First-principles data

We ran DFT (r2SCAN) on rubidium orthophosphate (Pnma) and found that its average Rb Bader charge is 0.86 e, its average P Bader charge is 3.83 e and its average O Bader charge is -1.60 e.